HgZn2Se3 [Cc], Li incorporated on the Hg sublattice (Li_Hg) / r2SCAN+rVV10 with HSE06 band edges / transition level ε(−/0) measured from the VBM 0.04 eV / transition level ε(−/0) measured down from the CBM 1.40 eV
Mg3ZnO4 [P-43m], interstitial Mg / DD-RSH-CAM (remark: further charges may be stable) / transition level ε(+/2+) measured from the VBM 5.60 eV / transition level ε(+/2+) measured down from the CBM 0.89 eV
monoclinic HfO2 [P21/c], As on Hf's site / r2SCAN with HSE06 band edges / transition level ε(−/+) measured from the VBM 2.16 eV / transition level ε(−/+) measured down from the CBM 3.53 eV
h-BN, C incorporated on the B sublattice adjacent to N on the B site (C_B–N_B) / DFT-r2SCAN (remark: some electrons of C_B–N_B(-2) may be the host's own) / transition level ε(2−/−) measured from the VBM 4.41 eV